Calculated properties

formula & space group & theory & single-crystal elastic constant C33 [GPa] & single-crystal elastic constant C44 [GPa] & Poisson's ratio (Voigt–Reuss–Hill average) & isotropic aggregate V_P [km/s] & v_t (polycrystal) [km/s] & Debye temperature Θ_D from the average sound velocity [K] \\
\hline
ZrRu2Si2 & I4/mmm, No. 139 & HISS & 367.8 & 89.18 & 0.289 & 6.918 & 3.765 & 505.2 \\